A Cd substitutional on Si (Cd_Si) in zinc-blende SiC (q = +1, 3 unpaired spins, without phonon-carrier scattering) was studied in HSE06 (partly with r²SCAN force constants) + T-matrix and Boltzmann transport (remark: the same calculation in r2SCAN missed its lab check on dopants that give free carriers; the defect's scattering is probably a little low; leaves out scattering by the defect's spin or reorientation; may not be converged in the phonon mesh; from a small supercell, whose images affect the defect strongly), where its defect concentration at which κ_latt(300 K) is 10% below its defect-free value equals 2e+18 cm^-3 and its defect concentration at which κ_latt(300 K) is 50% below its defect-free value equals 4.6e+19 cm^-3.
A Zn interstitial (Znᵢ) in C (Fd3̄m) (charge state +2, free-carrier scattering neglected) was studied in HSE06 (partly with r²SCAN force constants) + T-matrix and Boltzmann transport (remark: the same calculation in r2SCAN missed its lab check on dopants that give free carriers; may not be converged in the phonon mesh; from a small supercell, whose images affect the defect strongly), where its defect concentration at which κ_latt(300 K) is 10% below its defect-free value equals 7.9e+17 cm^-3 and its defect concentration at which κ_latt(300 K) is 50% below its defect-free value equals 1e+19 cm^-3.